DFT results

Q: What does DFT (PBEsol) give for NbZr5N6 (P4/mmm) (remark: without LO-TO splitting)?
A: The ω_max(Γ) is 597 cm-1.

Q: What does DFT (PBEsol) give for Y6WO12 (R-3) (remark: without LO-TO splitting)?
A: The ω_max(Γ) is 782 cm-1.

Task: estimate the r2SCAN+D4 result for β-gallium oxide (remark: without LO-TO splitting).
Answer: ω_max(Γ) 770 cm-1
Experimentally, it has a highest zone-centre phonon of 772 cm⁻¹ (β, 298 K, Ag(10), highest Raman-active mode).

Task: estimate the DFT (PBEsol) result for tetragonal intermetallic CuNi₂Co₃ (P4/mmm) (lattice fixed to that of PtNi₂Co₃) (remark: without LO-TO splitting).
Answer: ω_max(Γ) 245 cm-1